Simulation summary

Within r2SCAN + spin-orbit coupling, Nb3OBr7 (P3m1) is found to have a SOC-induced valence-band spin splitting of 5 meV, a CB spin splitting of 6 meV and a conduction-band spin-splitting constant α of 0.07 eV Å.
Within r2SCAN + spin-orbit coupling, C18H13BrN2O2 (Pc) is found to have a SOC-induced valence-band spin splitting of 0.00 meV and a CB spin splitting of 0.00 meV.
Within r2SCAN + spin-orbit coupling, KTaSi3O9 (P-6c2) is found to have a SOC-induced valence-band spin splitting of 0.00 meV, a ΔSO (conduction band) of 0.18 eV and a CB spin splitting of 23 meV.
Within r2SCAN + spin-orbit coupling, BaPb2GeCl8 (P2/m) is found to have a SOC-induced valence-band spin splitting of 0.00 meV, a valence-band spin-splitting coefficient α of 0.00 eV Å, a CB spin splitting of 0.00 meV and a conduction-band spin-splitting constant α of 0.00 eV Å.
Within r2SCAN + spin-orbit coupling, CdZn3Al8S16 (R3m) is found to have a SOC-induced valence-band spin splitting of 0.00 meV and a CB spin splitting of 0.00 meV.
TiNF (P4/nmm) was studied in r2SCAN + spin-orbit coupling, where its SOC-induced valence-band spin splitting equals 0.00 meV, its valence-band spin-splitting coefficient α equals 0.00 eV Å, its CB spin splitting equals 0.00 meV and its conduction-band spin-splitting constant α equals 0.00 eV Å.
Ba2LaF7 (Cm) was studied in r2SCAN + spin-orbit coupling, where its SOC-induced valence-band spin splitting equals 2 meV and its CB spin splitting equals 14 meV.
Within r2SCAN + spin-orbit coupling, C8H24Cl4N2Pd (P4_2/mnm) is found to have a SOC-induced valence-band spin splitting of 0.00 meV, a valence-band spin-splitting coefficient α of 0.00 eV Å, a CB spin splitting of 0.00 meV and a conduction-band spin-splitting constant α of 0.00 eV Å.
Within r2SCAN + spin-orbit coupling, LBO (LiB3O5) (Pna2_1) is found to have a SOC-induced valence-band spin splitting of 0.00 meV and a CB spin splitting of 0.00 meV.
Ba3MoO6 (R-3) was studied in r2SCAN + spin-orbit coupling, where its SOC-induced valence-band spin splitting equals 0.00 meV, its valence-band spin-splitting coefficient α equals 0.00 eV Å, its CB spin splitting equals 0.00 meV and its conduction-band spin-splitting constant α equals 0.00 eV Å.
Within r2SCAN + spin-orbit coupling, Ag3I2Cl (P3m1) is found to have a SOC-induced valence-band spin splitting of 6 meV, a valence-band spin-splitting coefficient α of 0.06 eV Å and a CB spin splitting of 0.00 meV.
RbHfSe3 (C2/m) was studied in r2SCAN + spin-orbit coupling, where its SOC-induced valence-band spin splitting equals 0.00 meV, its valence-band spin-splitting coefficient α equals 0.00 eV Å, its CB spin splitting equals 0.00 meV and its conduction-band spin-splitting constant α equals 0.00 eV Å.
Within r2SCAN + spin-orbit coupling, Rb2ThI4Cl2 (C2/m) is found to have a SOC-induced valence-band spin splitting of 0.00 meV, a valence-band spin-splitting coefficient α of 0.00 eV Å, a CB spin splitting of 0.00 meV and a conduction-band spin-splitting constant α of 0.00 eV Å.
C26H24Cl6Ga2P2 (P-1) was studied in r2SCAN + spin-orbit coupling, where its SOC-induced valence-band spin splitting equals 0.00 meV, its valence-band spin-splitting coefficient α equals 0.00 eV Å, its CB spin splitting equals 0.00 meV and its conduction-band spin-splitting constant α equals 0.00 eV Å.
Ba2CeS4 (Pbam) was studied in r2SCAN + spin-orbit coupling, where its SOC-induced valence-band spin splitting equals 0.00 meV, its valence-band spin-splitting coefficient α equals 0.00 eV Å, its CB spin splitting equals 0.00 meV and its conduction-band spin-splitting constant α equals 0.00 eV Å.
Within r2SCAN + spin-orbit coupling, SrLaAgTe2S (Cmcm) is found to have a SOC-induced valence-band spin splitting of 0.00 meV, a valence-band spin-splitting coefficient α of 0.00 eV Å, a CB spin splitting of 0.00 meV and a conduction-band spin-splitting constant α of 0.00 eV Å.